Task: estimate the DFT (PBEsol) result for Ti2AlN (P63/mmc) (-2% uniaxial strain along [1-100]) (remark: without LO-TO splitting).
Answer: highest zone-center phonon 640 cm⁻¹